r2SCAN predicts that N on O's site in rhombohedral LaAlO3 (R-3c) has a metastable transition level above valence band (+3/+2) of 0.37 eV, a metastable transition level above valence band (+2/+1) of 0.25 eV and a metastable transition level above valence band (+1/0) of 0.63 eV.
r2SCAN predicts that Al(Si)-C(O) in alpha-quartz SiO2 (P3_221, no. 154) (remark: Al_Si–C_O(+3) may not be converged) has a metastable transition level above valence band (+3/+2) of 1.24 eV.